DFT results

Compound	Space group	System	Theory	Computed E_gap [eV]
AlGa2P3	P3m1	-	HSE06@PBE	2.3
ScVGe4	F222	(010) biaxial strain, ε∥ = +1%, ε⊥ = 0	PBE	0.0